Simulation summary

DFT-HSE06 run on KVCl6 (potassium vanadium chloride) [F-43m], under uniaxial strain of -2% in the [111] direction (remark: doubtful) finished: mean electron mass = 2.22 electron masses
r2SCAN+rVV10 run on Cs3NaNb4O12 (cesium sodium niobium oxide) [Im-3m] finished: mean electron mass = 0.42 electron masses
DFT-PBEsol run on Cu2TiSe2Te [Imm2] (remark: doubtful: the gap is so narrow that the bands may be inverted) finished: mean electron mass = 2.04 electron masses
DFT-PBEsol run on MgCN2 (magnesium carbodiimide) [R-3m] finished: mean electron mass = 0.94 electron masses
DFT-r2SCAN run on Bi2Si3O9 [P6_3/m], 6 GPa finished: mean electron mass = 1.02 electron masses
rev-vdW-DF2 run on WMoSSe3 [P2_1/m] (remark: doubtful) finished: mean electron mass = 0.81 electron masses
DFT-PBEsol run on Mg2Zn3S4Se [Imm2] finished: mean electron mass = 0.18 electron masses
rSCAN run on MgC2 (magnesium dicarbide) [P4_2/mnm], under biaxial strain of +1.5% in the (110) plane finished: mean electron mass = 0.44 electron masses
DFT-r2SCAN run on CsRbK2Ca4P4 [I4mm] finished: mean electron mass = 0.31 electron masses
DFT-r2SCAN run on NaLaTi2O6 (sodium lanthanum titanate) [P4/mmm], constrained to the NaLaSn2O6 lattice (remark: doubtful) finished: mean electron mass = 0.75 electron masses
DFT-r2SCAN run on Sn4Hg2S3Te3 [Pm], 2 GPa finished: mean electron mass = 0.18 electron masses
DFT-HSE06 run on CsYS2 (cesium yttrium sulfide) [R-3m] finished: mean electron mass = 0.47 electron masses